Calculated properties

Within DFT-r2SCAN, Cu₂In [Cmcm, No. 63] is found to have a mean atomic volume of 15.0 A^3/atom.